{"formula": "rutile SnO2", "sg": "P42/mnm", "case": "Rh on Sn's site, charge -1, atom: O with 2 Sn at 2.03 to 2.04 Å and 1 Rh at 2.05 Å, 2.1 Å from the defect", "xc": "HSE06 ΔSCF on r2SCAN geometries", "remark": "such values missed their lab check", "core-level O 1s binding-energy shift (relative to the perfect crystal) [eV]": -0.73}
{"formula": "amorphous HfO2 on amorphous InGaZnO4", "case": "O atom (bonded to 3 Ga at 1.86 to 1.93 Å; 4.7 Å into the amorphous InGaZnO4 from the interface) in a stack", "xc": "r2SCAN ΔSCF on HSE06 geometries", "remark": "atoms' shifts narrowly missed their lab check; one small model of the interface", "core-level O 1s binding-energy shift (relative to the mean line inside the amorphous InGaZnO4) [eV]": 1.09}
{"formula": "amorphous InGaZnO4 (cooled at 3 K/ps)", "case": "O atom (neighbours In at 2.07 Å (which has 5 O), In at 2.11 Å (5 O), In at 2.15 Å (6 O); 2.51 Å from the defect) at an O vacancy holding one H (charge -1; as H on metal; the missing O was bonded to 1 In, 1 Ga and 2 Zn; nearest metals Ga at 1.7 Å, Zn at 1.9 Å, In at 2.4 Å, Zn at 2.5 Å and Ga at 3.5 Å)", "xc": "HSE06 ΔSCF on r2SCAN geometries", "remark": "not checked against measurements; a learned potential made the glass; it may ionize in a larger cell; metals trap two of the electrons, and in HSE06 such forms are almost never as stable as charge +1; without the cell's charged background, about 0.2 eV higher per unit of positive charge", "core-level O 1s binding-energy shift (relative to its element's mean in the defect-free film) [eV]": -0.44}
{"formula": "clean monoclinic HfO2(-111) slab", "case": "O atom (in HO2; bonded to O, and to 2 Hf of the surface) of reacted H2O2 (split into HO2 (on Hf) and H (on O)), coverage = 0.76/nm2", "xc": "PBEsol ΔSCF on r2SCAN+rVV10 geometries", "remark": "not checked against measurements; other products may be lower; less sure, as electrons probably drifted into a level that the hole pulls down", "core-level O 1s binding-energy shift (relative to O bonded to H and O in gaseous H2O2) [eV]": -3.52}
{"formula": "amorphous In-Ga-Zn oxide (In:Ga:Zn = 1:1:2)", "case": "O atom (neighbours Ga at 1.89 Å (which has 3 O), Zn at 1.98 Å (4 O), Zn at 2.07 Å (4 O), In at 2.27 Å (6 O); 2.43 Å from the defect) at an O vacancy (charge 0; the missing O was bonded to 2 Ga and 1 Zn; nearest metals Ga at 1.4 Å, Ga at 1.4 Å, Zn at 2.1 Å, In at 3.1 Å and Zn at 3.2 Å)", "xc": "HSE06 ΔSCF on r2SCAN geometries", "remark": "not checked against measurements; a learned potential made the glass", "core-level O 1s binding-energy shift (relative to its element's mean in the defect-free film) [eV]": 0.25}
{"formula": "α-cristobalite SiO2(101) with 4.9 single silanols per nm²", "case": "O atom (in C6H20GeHfN3O3; bonded to Ge and Hf; accepting an H bond from O) of the adsorbed product of the step Ge-O-H* + Hf(NMe2)4 → Ge-O-Hf(NMe2)3* + HNMe2 (earlier: GeCl4 binds at O-H and loses Cl as HCl, then H2O replaces the grafted group's Cl with OH, releasing HCl (three times)), coverage 0.61 per nm²", "xc": "PBEsol ΔSCF on r2SCAN+rVV10 geometries", "remark": "not checked against measurements; the product may have lower forms", "core-level O 1s binding-energy shift (relative to O bonded to 2 H in gaseous H2O) [eV]": -3.52}
{"formula": "amorphous In-Ga-Zn oxide (In:Ga:Zn = 1:3:2)", "case": "O atom (neighbours Ga at 1.89 Å (which has 4 O), Zn at 1.97 Å (4 O), Ga at 2.01 Å (5 O), In at 2.23 Å (5 O); 3.13 Å from the defect) at an O vacancy (charge +2; the missing O was bonded to 2 In and 1 Zn; nearest metals In at 2.2 Å, In at 2.5 Å, Zn at 2.7 Å, Ga at 3.4 Å and Ga at 3.5 Å)", "xc": "LAK ΔSCF on r2SCAN geometries", "remark": "not checked against measurements; a learned potential made the glass; includes a lasting rearrangement of the glass; without the cell's charged background, about 0.2 eV higher per unit of positive charge", "core-level O 1s binding-energy shift (relative to its element's mean in the defect-free film) [eV]": 0.75}
{"formula": "HfO2 on (001)-oriented Ge", "case": "O atom (bonded to 3 Hf at 2.16 to 2.23 Å; 1.5 Å into the amorphous HfO2 from the interface) in a stack", "xc": "HSE06 ΔSCF", "remark": "atoms' shifts narrowly missed their lab check; one small model of the interface", "core-level O 1s binding-energy shift (relative to the mean line inside the amorphous HfO2) [eV]": -0.79}
{"formula": "amorphous HfO2 between Ti3AlC(001) electrodes", "case": "O atom (bonded to 1 Al at 1.87 Å and 2 Hf at 2.10 to 2.11 Å; bonded to the added Al; 2.0 Å into the amorphous HfO2 from the electrode's outer plane) at Al on Ti's site (in the electrode's outer plane) in a stack", "xc": "LAK ΔSCF on r2SCAN geometries", "remark": "atoms' shifts narrowly missed their lab check; one small model of the interface; the stack's own moments are left out", "core-level O 1s binding-energy shift (relative to the same atom without the defect) [eV]": 0.13}
{"formula": "amorphous InZnO_x (In/Zn = 1/3)", "case": "O atom (neighbours Zn at 1.93 Å (which has 4 O), Zn at 1.98 Å (4 O), Zn at 2.05 Å (5 O), In at 2.09 Å (6 O)), sample 1, generated by quenching, no defect introduced", "xc": "r2SCAN ΔSCF", "remark": "not checked against measurements; a learned potential made the glass", "core-level O 1s binding-energy shift (relative to its element's mean in the defect-free film) [eV]": 0.07}
{"formula": "rutile GeO2", "sg": "P42/mnm", "case": "Al on Ge's site, charge -1, atom: O with 2 Ge at 1.85 to 1.86 Å and 1 Al at 1.88 Å, 1.9 Å from the defect", "xc": "r2SCAN ΔSCF", "remark": "such values missed their lab check", "core-level O 1s binding-energy shift (relative to the perfect crystal) [eV]": -0.71, "initial-state part of the O 1s shift (relative to the perfect crystal) [eV]": -0.93, "final-state (screening) part of the O 1s shift (relative to the perfect crystal) [eV]": 0.22}
{"formula": "sapphire (aluminum(III) oxide)", "case": "Al-site Be (Be_Al), charge -1, atom: O with 3 Al at 1.78 to 1.87 Å, 2.5 Å from the defect", "xc": "HSE06 ΔSCF on r2SCAN geometries", "remark": "such values missed their lab check", "core-level O 1s binding-energy shift (relative to the perfect crystal) [eV]": -1.29}
{"formula": "bare (0001)-oriented ruthenium surface", "case": "O atom (in C3NiO3; bonded to C; O-C 1.17 Å; one of 2 alike) of the adsorbed product of the step Ni(CO)4 → Ni(CO)3* + CO*, coverage = 0.99/nm2", "xc": "r2SCAN ΔSCF on r2SCAN+rVV10 geometries", "remark": "not checked against measurements; the product may have lower forms", "core-level O 1s binding-energy shift (relative to O bonded to C in gaseous Ni(CO)4, after adding the adsorbate-free surface's work function) [eV]": -3.97, "initial-state part of the O 1s shift (relative to O bonded to C in gaseous Ni(CO)4, after adding the adsorbate-free surface's work function) [eV]": -0.77, "final-state (screening) part of the O 1s shift (relative to O bonded to C in gaseous Ni(CO)4, after adding the adsorbate-free surface's work function) [eV]": -3.20}
{"formula": "Si(100)-2×1 surface saturated with H–Si–Si–NH2 dimers, all oriented the same way within a row", "case": "O atom (bonded to Mo; one of 2 alike) of intact adsorbed MoO2Cl2, coverage = 0.85/nm2", "xc": "r2SCAN ΔSCF on r2SCAN+rVV10 geometries", "remark": "not checked against measurements; at best metastable, as a reacted form is lower; less sure, as electrons probably drifted into a level that the hole pulls down", "core-level O 1s binding-energy shift (relative to O bonded to Mo in gaseous MoO2Cl2) [eV]": -3.62, "final-state (screening) part of the O 1s shift (relative to O bonded to Mo in gaseous MoO2Cl2) [eV]": -1.81}
{"formula": "amorphous InGaO_x (In/Ga = 1/5)", "case": "O atom (neighbours Ga at 1.81 Å (which has 4 O), Ga at 2.03 Å (6 O), In at 2.20 Å (5 O)), sample 1, generated by quenching, no defect introduced", "xc": "r2SCAN ΔSCF", "remark": "not checked against measurements; a learned potential made the glass", "core-level O 1s binding-energy shift (relative to its element's mean in the defect-free film) [eV]": -0.19}
{"formula": "a-InGaZnO (In:Ga:Zn = 5:1:6)", "case": "O atom (neighbours Zn at 1.99 Å (which has 4 O), In at 2.12 Å (5 O), In at 2.16 Å (5 O)), sample 2, generated by quenching, no defect introduced", "xc": "LAK ΔSCF on r2SCAN geometries", "remark": "not checked against measurements; a learned potential made the glass", "core-level O 1s binding-energy shift (relative to its element's mean in the defect-free film) [eV]": -0.50}
{"formula": "a-InGaZnO (In:Ga:Zn = 1:1:4)", "case": "O atom (neighbours Ga at 1.89 Å (which has 4 O), Zn at 1.96 Å (4 O), Zn at 2.04 Å (4 O), Zn at 2.09 Å (5 O); 2.46 Å from the defect) at an O vacancy (charge +2; the missing O was bonded to 1 In and 3 Zn; nearest metals Zn at 2.0 Å, Zn at 2.3 Å, In at 2.4 Å, Zn at 2.6 Å and Zn at 3.3 Å)", "xc": "HSE06 ΔSCF on r2SCAN geometries", "remark": "not checked against measurements; a learned potential made the glass; without the cell's charged background, about 0.2 eV higher per unit of positive charge", "core-level O 1s binding-energy shift (relative to its element's mean in the defect-free film) [eV]": 0.51}
{"formula": "amorphous HfO2 on amorphous InGa3Zn2O8", "case": "O atom (bonded to 2 Ga at 1.79 to 1.89 Å and 1 In at 2.09 Å; 2.0 Å into the amorphous InGa3Zn2O8 from the interface) in a stack", "xc": "r2SCAN ΔSCF on HSE06 geometries", "remark": "atoms' shifts narrowly missed their lab check; one small model of the interface", "core-level O 1s binding-energy shift (relative to the mean line inside the amorphous InGa3Zn2O8) [eV]": -0.05}
{"formula": "orthorhombic Hf0.5Zr0.5O2 between W(001) electrodes with 6.0 more O per nm²", "case": "O atom (bonded to 1 W at 2.05 Å and 2 Zr at 2.14 to 2.19 Å; 2.6 Å from the defect's centre; 2.0 Å into the orthorhombic Hf0.5Zr0.5O2 from the electrode's outer plane that the polarization points towards) at H on O's site (1.1 Å outside the electrode's outer plane that the polarization points towards) in a stack", "xc": "LAK ΔSCF on r2SCAN geometries", "remark": "atoms' shifts narrowly missed their lab check; one small model of the interface; the stack has a lower, rebuilt form; includes a wider rearrangement of the stack", "core-level O 1s binding-energy shift (relative to the same atom without the defect) [eV]": 0.49}
{"formula": "amorphous InGaO_x (In/Ga = 1/1)", "case": "O atom (neighbours Ga at 1.87 Å (which has 4 O), In at 2.15 Å (6 O), In at 2.19 Å (6 O); 3.26 Å from the defect) at an O vacancy (charge +2; the missing O was bonded to 1 In and 2 Ga; nearest metals Ga at 1.8 Å, In at 2.3 Å, Ga at 2.7 Å, Ga at 2.8 Å and In at 3.2 Å)", "xc": "HSE06 ΔSCF on r2SCAN geometries", "remark": "not checked against measurements; a learned potential made the glass; includes a lasting rearrangement of the glass; without the cell's charged background, about 0.2 eV higher per unit of positive charge", "core-level O 1s binding-energy shift (relative to its element's mean in the defect-free film) [eV]": -0.86}
{"formula": "monoclinic ZrO2", "sg": "P21/c", "case": "Pd on Zr's site, charge 0, atom: O with 1 Pd at 1.96 Å and 2 Zr at 2.09 to 2.12 Å, 2.0 Å from the defect", "xc": "r2SCAN ΔSCF", "remark": "such values missed their lab check", "core-level O 1s binding-energy shift (relative to the same site in the perfect crystal) [eV]": 0.48, "core-level O 1s binding-energy shift (relative to the mean over O's sites in the perfect crystal) [eV]": 0.25, "initial-state part of the O 1s shift (relative to the same site in the perfect crystal) [eV]": 0.98, "final-state (screening) part of the O 1s shift (relative to the same site in the perfect crystal) [eV]": -0.50}
{"formula": "monoclinic HfO2(010) film with W(110) top and bottom electrodes and 5.6 × 10¹⁴ cm⁻² of extra oxygen", "case": "O atom (bonded to 4 Hf at 2.12 to 2.25 Å; 4.4 Å into the monoclinic HfO2(010) from the electrode's outer plane) in a stack", "xc": "LAK ΔSCF on r2SCAN geometries", "remark": "atoms' shifts narrowly missed their lab check; one small model of the interface; the shift's zero is unsure by a few tenths of an eV", "core-level O 1s binding-energy shift (relative to the mean line 3 to 5.5 Å from the metal in the monoclinic HfO2(010)) [eV]": 0.35}
{"formula": "amorphous GaZnO_x (Ga/Zn = 1/1)", "case": "random atom, defects: none", "xc": "LAK ΔSCF on r2SCAN geometries", "remark": "not checked against measurements; a learned potential made the glass", "core-level O 1s binding-energy shift (relative to its element's mean in the defect-free film, highest of 16 sites) [eV]": 0.25, "scatter (1σ) of the core-level O 1s binding-energy shift (over 16 sites) [eV]": 0.23, "core-level O 1s binding-energy shift (relative to its element's mean in the defect-free film, mean over the 7 sites where it's bonded to 2 Ga and 1 Zn) [eV]": -0.08, "core-level O 1s binding-energy shift (relative to its element's mean in the defect-free film, mean over the 3 sites where it's bonded to 1 Ga and 2 Zn) [eV]": -0.29, "core-level O 1s binding-energy shift (relative to its element's mean in the defect-free film, mean over the 3 sites where it's bonded to 1 Ga and 3 Zn) [eV]": -0.10, "core-level Zn 2p binding-energy shift (relative to its element's mean in the defect-free film, mean over 4 sites) [eV]": -0.17}
{"formula": "4H-carborundum", "case": "O-C pair (O_i–C_Si), 4H polytype, charge 0, on the Si site with 4 C at 1.88 to 1.89 Å and the C site with 4 Si at 1.88 to 1.90 Å, atom: O with 1 C at 1.42 Å and 2 Si at 1.61 to 1.96 Å, part of the defect", "xc": "HSE06 ΔSCF on r2SCAN geometries", "remark": "such values missed their lab check", "core-level O 1s binding-energy shift (relative to O on C's site at charge +2) [eV]": -2.08}